DFT results

reaction Ru(hfac)2(CO)2* → Ru(hfac)(CO)2* + hfac* on Ru(0001) precovered with 5.0 H per nm², 1.59 nm² cell, hfac: hexafluoroacetylacetonate; rev-vdW-DF2 (remark: this method missed its lab check on clean surfaces' barriers; the search may have missed a lower arrangement of the layer; any barrier to entering the layer is left out; DFT didn't follow the whole path); transition-state energy referenced to the vapor-phase reactant -2.49 eV